Task: estimate the transition-state theory on HSE06-D3(BJ)//r2SCAN+rVV10 result for the reaction [C2H5O]* + HfI4 → I* + [C2H5O]HfI3 at a full inhibitor layer of ethanol (bound by EtOH + OH* → C2H5O* + H2O; 5.9 per nm²), less one molecule per cell, on amorphous HfO2 with 6.7 OH/nm² (A = 1.19 nm², P = 10 Pa) (remark: not checked against measurements; a lower path may exist; from a constrained structure, not a true saddle; in the adsorbed product the ligand only bridges to the surface; one patch of a glass that a learned potential made; the top may be a constrained point on the way into the layer; with estimated vibrations).
Answer: log10 of the backward rate constant (s⁻¹) at 250 °C -1.4

Task: estimate the transition-state theory on optB88-vdW//r2SCAN+rVV10 result for the reaction Hf(NMe2)4 → C8H23HfN4* + H* (by C-H scission; Hf(NMe2)4 = tetrakis(dimethylamido)hafnium) at a full inhibitor layer of diethyl sulfide (bound by Et2S → C4H9S* + ½ H2; 2.7 per nm²) on clean Cu(111) (A = 1.48 nm², P = 10 Pa) (remark: not checked against measurements; a product has no bond to the surface, and might desorb; the inhibitors move aside, over an unknown barrier; with estimated vibrations).
Answer: log10 of the backward rate constant (s⁻¹) at 250 °C 10.4

Task: estimate the transition-state theory on optB88-vdW//r2SCAN+rVV10 result for the reaction O-H* + MoF6 → O-MoF5* + HF on (0001)-oriented 4H-SiC whose topmost Si atoms each carry one OH (A = 0.98 nm², P = 10 Pa) (remark: r2SCAN+rVV10 missed its lab check on sticking probabilities; a higher saddle may lie on the way; on the hexagonally stacked one of this polytype's two terraces).
Answer: log10 of the backward rate constant (s⁻¹) at 250 °C 8.0 and log10 of the probability of reaction per gas-surface collision at 250 °C -5.0

Task: estimate the transition-state theory on optB88-vdW//r2SCAN+rVV10 result for the reaction Hf(NMe2)4 → C8H23HfN4* + H* (by C-H scission; Hf(NMe2)4 = tetrakis(dimethylamido)hafnium) at a full inhibitor layer of benzenethiol (bound by PhSH → C6H5* + S* + ½ H2; 2.0 per nm²) on clean W(110) (A = 1.48 nm², P = 10 Pa) (remark: not checked against measurements; a product has no bond to the surface, and might desorb; an unconfirmed saddle; with estimated vibrations).
Answer: log10 of the backward rate constant (s⁻¹) at 250 °C 10.4

Q: What does transition-state theory on ωB97M-V//r2SCAN+rVV10 give for the reaction O-H* + GeH4 → O-GeH3* + H2 on amorphous SiO2 with 4.1 OH/nm² (A = 1.45 nm², P = 10 Pa) (remark: r2SCAN+rVV10 missed its lab check on sticking probabilities; one patch of a glass that a learned potential made; the slab has a lower form)?
A: The log10 of the backward rate constant (s⁻¹) at 250 °C is -6.7 and the log10 of the probability of reaction per gas-surface collision at 250 °C is -17.4.

Q: What does transition-state theory on r2SCAN+rVV10 give for the reaction O-H* + BCl3 → O-BCl2* + HCl on amorphous Al2O3 with 7.2 OH/nm² (A = 1.11 nm², P = 10 Pa) (remark: this method missed its lab check on sticking probabilities; a lower path may exist; one patch of a glass that a learned potential made; other bonds change too; the saddle may be that of another motion; the slab has a lower form; with estimated vibrations)?
A: The log10 of the backward rate constant (s⁻¹) at 250 °C is 7.5 and the log10 of the probability of reaction per gas-surface collision at 250 °C is 0.0.

Q: What does transition-state theory on r2SCAN+rVV10 give for the reaction Hf(NO3)4 → HfN4O12* (with its ring open) at a full inhibitor layer of butanethiol (bound by BuSH → C4H9S* + ½ H2; 5.7 per nm²) on clean Ru(0001) (A = 1.57 nm², P = 10 Pa) (remark: not checked against measurements; a product has no bond to the surface, and might desorb; an unconfirmed saddle; the inhibitors move aside, over an unknown barrier; with estimated vibrations)?
A: The log10 of the backward rate constant (s⁻¹) at 250 °C is -11.8.

Task: estimate the transition-state theory on optB88-vdW//r2SCAN+rVV10 result for the reaction N-H* + Zr(NMe2)4 → N-Zr(NMe2)3* + HNMe2 (Zr(NMe2)4 = tetrakis(dimethylamido)zirconium) on amorphous Si3N4 with 4.3 NH2 and 4.3 NH per nm² (1.16 nm² cell, gas at 10 Pa) (remark: r2SCAN+rVV10 missed its lab check on sticking probabilities; crowded by its periodic images; includes a surface proton's move; its edge-sharing tetrahedra may be unusually reactive; one patch of a glass that a learned potential made; the slab has a lower form).
Answer: log10 of the backward rate constant (s⁻¹) at 250 °C 12.7